## monoclinic Hf0.5Zr0.5O2 (P21/c), clamped to the polar phase's (011) plane at +3% biaxial strain, in its own lowest orientation, one quasi-random Hf16Zr16O64 cell
r²SCAN results
remark: not checked against measurements
energy relative to the polar Pca21 film: -15.3 meV per formula unit